Calculated properties

Within DFT-r2SCAN, orthorhombic CaCuSi [Imm2, no. 44] is found to have a V/N of 18.2 Å^3/atom.
rhombohedral NiPt₃O₈ [R3̄m, no. 166] was studied in r2SCAN+rVV10, where its V/N equals 11.3 Å^3/atom.